First-principles data

With WC, we obtain for Ba₂SnSiS₆ (#5) an electron band mass of 0.60 m_0.
With PBEsol, we obtain for Mg₂ZnNiF₈ (#2) (remark: doubtful) an electron band mass of 7.56 m_0.